First-principles data

* ZrNbO<sub>4</sub>F (P222<sub>1</sub>): DFT (r2SCAN) refractive index for polarisation parallel to the a-axis 1.911, refractive index n<sub>b</sub> (E ∥ b) 2.199, n<sub>c</sub> 2.079
* CdIn<sub>2</sub>Se<sub>4</sub> (I-42m): r²SCAN and r²SCAN+rVV10 refractive index for light polarized perpendicular to the c axis 2.620, n<sub>c</sub> 2.582
* TiO(IO<sub>3</sub>)<sub>2</sub> (Cmc2<sub>1</sub>): r²SCAN and r²SCAN+rVV10 refractive index for polarisation parallel to the a-axis 1.985, refractive index n<sub>b</sub> (E ∥ b) 2.127, n<sub>c</sub> 2.296
* ZnIn<sub>2</sub>TeSe<sub>3</sub> (P1): DFT (r2SCAN) refractive index with the optical electric field at polar angle 87° from the z-axis and azimuthal angle 135° from the x-axis 2.690, refractive index with the optical electric field at polar angle 29° from the z-axis and azimuthal angle 40° from the x-axis 2.696, refractive index with the optical electric field at polar angle 61° from the z-axis and azimuthal angle −134° from the x-axis 2.770
* HgCd2SeS2 (Cmc21): r²SCAN and r²SCAN+rVV10 refractive index for polarisation parallel to the a-axis 2.601, refractive index n<sub>b</sub> (E ∥ b) 2.601, n<sub>c</sub> 2.622
* GaPO<sub>3</sub>Se (P1): DFT (r2SCAN) refractive index with the optical electric field at polar angle 82° from the z-axis and azimuthal angle −85° from the x-axis 1.668, refractive index with the optical electric field at polar angle 86° from the z-axis and azimuthal angle −176° from the x-axis 1.740, refractive index with the optical electric field at polar angle 9° from the z-axis and azimuthal angle 69° from the x-axis 1.952
* Ba5(BO3)3(CN) (C2221): DFT (r2SCAN) refractive index for polarisation parallel to the a-axis 1.759, refractive index n<sub>b</sub> (E ∥ b) 1.767, n<sub>c</sub> 1.740
* Ba<sub>2</sub>TeO<sub>5</sub> (C2): DFT (r2SCAN) refractive index n<sub>b</sub> (E ∥ b) 1.684, refractive index with the optical electric field at polar angle 24° from the z-axis and azimuthal angle 0° from the x-axis 1.738, refractive index with the optical electric field at polar angle 66° from the z-axis and azimuthal angle 180° from the x-axis 1.755
* AgAlP<sub>2</sub>Se<sub>6</sub> (C2): DFT (r2SCAN) refractive index for light polarized along z 2.215, refractive index for polarisation parallel to the a-axis 3.017, refractive index n<sub>b</sub> (E ∥ b) 3.023
* Rb<sub>2</sub>S<sub>5</sub> (P2<sub>1</sub>2<sub>1</sub>2<sub>1</sub>): r²SCAN and r²SCAN+rVV10 refractive index for polarisation parallel to the a-axis 2.067, refractive index n<sub>b</sub> (E ∥ b) 1.928, n<sub>c</sub> 1.954
* Au<sub>2</sub>O(SeO<sub>3</sub>)<sub>2</sub> (Pba2): DFT (r2SCAN) refractive index for polarisation parallel to the a-axis 2.380, refractive index n<sub>b</sub> (E ∥ b) 2.441, n<sub>c</sub> 1.907
* Bi<sub>3</sub>AlS<sub>6</sub> (Cmc2<sub>1</sub>): r²SCAN and r²SCAN+rVV10 refractive index for polarisation parallel to the a-axis 3.307, refractive index n<sub>b</sub> (E ∥ b) 3.219, n<sub>c</sub> 3.232